Simulation summary

* α-tin monoxide (space group P4/nmm, tetragonal), H–H complex (H_i–H_i), charge +2, C1 symmetry, local vibrational mode: the 3rd highest of 6, a bend or wag of H across its bond to O: RPBE at r2SCAN's lattice (remark: the structure may be metastable in r2SCAN) harmonic wavenumber 1004 1/cm
* an O vacancy with added 2 F near the interface of orthorhombic Hf0.5Zr0.5O2(100) on amorphous Al2O3, 0.7 Å into the amorphous Al2O3 from interface 1: TASK (remark: one site in one model; a metastable level in HSE06; the glass itself may hold the carrier; involves a charge at which the stack's own anions bond to each other; the same calculation in HSE06 missed its lab check) trap level E_t(+2/+1) referenced to E_V of orthorhombic Hf0.5Zr0.5O2 0.83 eV
* amorphous In-Zn-O with In:Zn = 1:1, Zn atom (bonded to 4 O at 1.85 to 1.99 Å), quenched, defect-free, sample ID 5: HSE06 on r2SCAN geometries (remark: such values missed their lab check; a learned potential made the glass) nuclear quadrupole coupling constant C_Q of ⁶⁷Zn -23.9 MHz
* a-InGaZnO (In:Ga:Zn = 1:1:4), Ga atom (bonded to 4 O at 1.81 to 1.89 Å) (the higher in coupling of 2 such), quenched, defect-free, sample ID 5: DFT (r2SCAN) (remark: such values missed their lab check; a learned potential made the glass) ⁷¹Ga quadrupole coupling C_Q (eQV_zz/h) 11.7 MHz, quadrupolar asymmetry 0.78
* Mo(110) with no preadsorbed species, band of the bend of NH bonded to C and two Mo (mixed with the bend of CH bonded to two C and Mo; the 3rd highest in wavenumber of 3 such; one mode per cell) at the reacting site after the step aniline → NHPh* + H* (aniline dissociates at a bond to H), A_cell = 1.1 nm²: r2SCAN+rVV10 (remark: such values missed their lab check in r2SCAN+rVV10; the product may have lower forms) harmonic wavenumber 727 1/cm
* dissociation step *HCOOH → *HCO + *OH on O/Ru(10-15) with 8.9 O atoms per nm² already on the surface, lateral cell area: 1.35 nm²: harmonic transition-state theory on r2SCAN+rVV10//rev-vdW-DF2 (remark: the same calculation in rev-vdW-DF2 missed its lab check on clean surfaces' barriers; the barrier may be too high, as the path starts above the reactants' lowest state; the layer rearranges into a higher form than its reference, and a lower one may exist; the search may have missed a lower arrangement of the layer) 200 °C forward rate constant, log10(k/s⁻¹) -1.0, 300 °C forward rate constant, log10(k/s⁻¹) 1.4, 400 °C forward rate constant, log10(k/s⁻¹) 3.1
* clean (110)-oriented tungsten surface, one impact of a neutral 25 eV H atom, θ = 0° from the surface normal, impact parameter b = 0.87 Å (W, top layer) and 0.84 Å (W, depth 2.1 Å), T_slab = 0 K, depth = 0 at the topmost host atom, negative above: r2SCAN molecular dynamics (remark: one trajectory, not a mean; leaves out the loss to the electrons, which may be larger) projectile–nearest-atom separation at 55.2 fs 2.76 Å
* adsorbate-free GaN(10-10), ordered monolayer of the thiol C12H23F3S (R-SH → RS* + H*, R = 12,12,12-trifluorododecyl, H* on a surface anion), 3.04 molecules per square nanometre, with 1 in the computational cell: BEEF-vdW on rev-vdW-DF2 geometries (remark: not checked against measurements) energy change per molecule on reaction of the gas with the uncoated surface (negative if energy is released) -3.28 eV
* clean Si0.5Ge0.5(001)-2×1, band of the antisymmetric deformation of CH3 bonded to Si (2 modes per cell) at the reacting site after the step SiH3CH3(g) → SiH2CH3* + H* (at the two atoms of one dimer (bare Si and bare Si)), 2.5 nm² cell: r2SCAN+rVV10 (remark: not checked against measurements; the product may have lower forms) IR intensity per cell from the dynamic dipole normal to the surface 3.4 km/mol
* MgZnO2 (Pmc21) with 6.25% of the Zn sites occupied by Ge (1.3×10²¹ cm⁻³), ordered alloy, neutral dopant supercell, cell not relaxed after doping (undoped r2SCAN lattice), m site, no spin-orbit: DFT (r2SCAN) (remark: not checked against measurements; another form is close in energy, and other methods may prefer it) conduction-band velocity normalised to the undoped value, after correction for supercell folding, at the energy to which one electron per dopant would fill the band 0.93, spectral weight of the unfolded conduction band at the level corresponding to one electron per dopant 78 %, Ge character of the CB (at E_F for 1 e⁻ per dopant) 3.7 %, conduction-band character from the original atom on the dopant site before substitution, at the one-electron-per-dopant Fermi level 1.9 %
* SiH2Cl2 adsorbed on GaAs(100)-(2×2), ending in As dimers with one H each, coverage 0.78 per nm², intact: r2SCAN+rVV10 (remark: not checked against measurements) E_ad (negative values indicate attraction to the surface) -0.41 eV
* H interstitial in amorphous In-Sn-Zn-O (In:Sn:Zn = 4:1:1), average of O sites with first-shell composition In3Sn1: DFT (r2SCAN) (remark: a learned potential made the glass; not checked against measurements) energy relative to the mean O site, charge state +1 0.24 eV
* Si dangling bond (backed by three C) with added O near the interface of nitrided SiO2 on the polar faces of 4H-SiC, interface 1 of nitrided SiO2 on Si-face 4H-SiC (0001), 0.7 Å into the 4H-SiC: HISS (remark: one site in one model; shallow levels aren't counted; a lower structure may be missing; the passivant also bonds to other atoms; a nearby site is lower; a lower state of another sort isn't counted) q(E_F = E_VBM), 4H-SiC 1 e, stable charge state at the CBM of 4H-SiC -1 e
* rock salt magnesium oxide, Mg-site Au, total magnetic moment 1 μB for q = 0 and 0 μB for q = -1: HISS + one-dimensional multiphonon theory with HSE06 coupling (remark: depends on where the coupling is taken; such values missed their lab check badly, and real capture can be far faster) direct MPE electron capture cross section at room temperature (initial charge 0) 5.1e-22 cm²
* Si2H6* dissociation to SiH3SiH2* + H* on the (10-12) face of Si-terminated NbSi2 carrying 7.8 CH3 per nm², lateral cell area: 1.53 nm²: harmonic transition-state theory on RPBE//rev-vdW-DF2 (remark: the surface itself rearranges; an adsorbed state may be short-lived; it may split as it lands; the layer rearranges into a higher form than its reference, and a lower one may exist; may include a further rebuilding of the surface; only an estimate, as no saddle converged; the reactant is unbound in this method, so this means little) 200 °C forward rate constant, log10(k/s⁻¹) 1.2, 300 °C forward rate constant, log10(k/s⁻¹) 2.8, 400 °C forward rate constant, log10(k/s⁻¹) 3.9
* orthorhombic (Pca2_1) Hf0.5Zr0.5O2(001) ferroelectric capacitor with O-terminated IrO2(100) electrodes at zero bias, 8 cation planes thick, ordered alloy, rutile IrO2 strained to fit the film, abrupt single-domain model, polarization counted from cubic fluorite, with 1/2 O added for each outermost cation at its top interface, polarized toward the top interface, at the interface that the polarization points away from: r2SCAN+rVV10 (remark: not checked against measurements; an electrode reconstructed) number of contacts from film Hf to electrode O, normalized by interface area 6.3 per nm², min. contact length (film Hf to electrode O) 2.22 Å, mean contact distance between the film's hafnium and the electrode's oxygen atoms 2.46 Å, number of contacts from film Zr to electrode Ir, normalized by interface area 7.6 per nm², min. contact length (film Zr to electrode Ir) 2.97 Å, mean contact distance between the film's zirconium and the electrode's iridium atoms 3.42 Å